formula & case & functional & remark & result \\
\hline
gas-phase reaction Ti(NMe2)4 + HF → TiF(NMe2)3 + HNMe2 & - & transition-state theory on PBE0-D3(BJ) & not checked against measurements; the reactants first form a complex; the barrier from the reactants' complex may be much higher & log10 of the rate per molecule in s⁻¹ under 100 Pa of the co-reactant (300 °C) 6.2; log10 of the rate per molecule in s⁻¹ under 100 Pa of the co-reactant (400 °C) 5.7 \\
gas-phase reaction Te(OtBu)2 + H2O → Te(OH)(OtBu) + tBuOH & - & transition-state theory on PBE0-D3(BJ)//ωB97M-V & not checked against measurements; the barrier from the reactants' complex may be much higher & log10 of the rate per molecule in s⁻¹ under 100 Pa of the co-reactant (200 °C) -3.8; log10 of the rate per molecule in s⁻¹ under 100 Pa of the co-reactant (300 °C) -2.7; log10 of the rate per molecule in s⁻¹ under 100 Pa of the co-reactant (400 °C) -2.0 \\
gas-phase reaction Ga(OMe)3 + NH3 → Ga(NH2)(OMe)2 + MeOH & - & transition-state theory on CCSD(T)//PBE0-D3(BJ) & not checked against measurements; the saddle lies below the separated products; the reactants first form a complex; the barrier from the reactants' complex may be much higher & log10 of the rate per molecule in s⁻¹ under 100 Pa of the co-reactant (200 °C) 4.6; log10 of the rate per molecule in s⁻¹ under 100 Pa of the co-reactant (300 °C) 4.2; log10 of the rate per molecule in s⁻¹ under 100 Pa of the co-reactant (400 °C) 4.0 \\
gas-phase reaction Ru(allyl)2(CO)2 + H2 → Ru(allyl)H(CO)2 + propene & - & transition-state theory on ωB97M-V//PBE0-D3(BJ) & not checked against measurements; oxidative addition wasn't searched & log10 of the rate per molecule in s⁻¹ under 100 Pa of the co-reactant (200 °C) -7.8; log10 of the rate per molecule in s⁻¹ under 100 Pa of the co-reactant (300 °C) -5.7; log10 of the rate per molecule in s⁻¹ under 100 Pa of the co-reactant (400 °C) -4.2 \\
the gas-phase reaction Zr(MeCp)2Me(OMe) + H2O → Zr(MeCp)Me(OH)(OMe) + MeCpH & - & transition-state theory on CCSD(T)//PBE0-D3(BJ) & not checked against measurements; the barrier from the reactants' complex may be much higher & log10 of the rate per molecule in s⁻¹ under 100 Pa of the co-reactant (200 °C) -8.4; log10 of the rate per molecule in s⁻¹ under 100 Pa of the co-reactant (300 °C) -6.5; log10 of the rate per molecule in s⁻¹ under 100 Pa of the co-reactant (400 °C) -5.2 \\
gas-phase reaction RuF3 + NH3 → RuF2(NH2) + HF & - & transition-state theory on CCSD(T)//PBE0-D3(BJ) & not checked against measurements; the saddle lies below the separated products; a ground state's spin is unsure; the program warned about an electronic state; the reactants first form a complex; the products need a change of spin; the barrier from the reactants' complex may be much higher & log10 of the rate per molecule in s⁻¹ under 100 Pa of the co-reactant (200 °C) 3.5; log10 of the rate per molecule in s⁻¹ under 100 Pa of the co-reactant (300 °C) 3.9; log10 of the rate per molecule in s⁻¹ under 100 Pa of the co-reactant (400 °C) 4.2 \\
gas-phase reaction Si5H12 + H2O → Si(SiH3)3(OH) + SiH4 & - & transition-state theory on ωB97M(2)//PBE0-D3(BJ) & not checked against measurements; the barrier from the reactants' complex may be much higher & log10 of the rate per molecule in s⁻¹ under 100 Pa of the co-reactant (200 °C) -17.4; log10 of the rate per molecule in s⁻¹ under 100 Pa of the co-reactant (300 °C) -13.6; log10 of the rate per molecule in s⁻¹ under 100 Pa of the co-reactant (400 °C) -11.0 \\
gas-phase reaction MoOF4 + H2 → Mo(O)HF3 + HF & - & transition-state theory on PBE0-D3(BJ) & not checked against measurements & log10 of the rate per molecule in s⁻¹ under 100 Pa of the co-reactant (200 °C) -13.0; log10 of the rate per molecule in s⁻¹ under 100 Pa of the co-reactant (300 °C) -10.0; log10 of the rate per molecule in s⁻¹ under 100 Pa of the co-reactant (400 °C) -7.9 \\
gas-phase reaction Sn(dmap)2 + H2O → Sn(OH)(dmap) + Hdmap & dmap: 1-dimethylamino-2-propoxo & transition-state theory on r2SCAN-D4//PBE0-D3(BJ) & not checked against measurements; the saddle lies below the separated products; the barrier from the reactants' complex may be much higher & log10 of the rate per molecule in s⁻¹ under 100 Pa of the co-reactant (200 °C) -0.8; log10 of the rate per molecule in s⁻¹ under 100 Pa of the co-reactant (300 °C) -0.2; log10 of the rate per molecule in s⁻¹ under 100 Pa of the co-reactant (400 °C) 0.1 \\
gas-phase reaction Ga(NEt2)3 + NH3 → Ga(NH2)(NEt2)2 + HNEt2 & - & transition-state theory on ωB97M-V//PBE0-D3(BJ) & not checked against measurements; the saddle lies below the separated products; the reactants first form a complex; the barrier from the reactants' complex may be much higher & log10 of the rate per molecule in s⁻¹ under 100 Pa of the co-reactant (200 °C) 1.7; log10 of the rate per molecule in s⁻¹ under 100 Pa of the co-reactant (300 °C) 1.7; log10 of the rate per molecule in s⁻¹ under 100 Pa of the co-reactant (400 °C) 1.8 \\
gas-phase reaction TeEt2 + NH3 → TeEt(NH2) + C2H6 & - & transition-state theory on ωB97M-V//PBE0-D3(BJ) & not checked against measurements; the barrier from the reactants' complex may be much higher & log10 of the rate per molecule in s⁻¹ under 100 Pa of the co-reactant (200 °C) -29.4; log10 of the rate per molecule in s⁻¹ under 100 Pa of the co-reactant (300 °C) -23.7; log10 of the rate per molecule in s⁻¹ under 100 Pa of the co-reactant (400 °C) -19.7 \\
gas-phase reaction BiI3 + H2O → BiI2(OH) + HI & - & transition-state theory on ωB97M-V & not checked against measurements; the saddle lies below the separated products; the barrier from the reactants' complex may be much higher & log10 of the rate per molecule in s⁻¹ under 100 Pa of the co-reactant (200 °C) -5.8; log10 of the rate per molecule in s⁻¹ under 100 Pa of the co-reactant (300 °C) -4.2; log10 of the rate per molecule in s⁻¹ under 100 Pa of the co-reactant (400 °C) -3.1 \\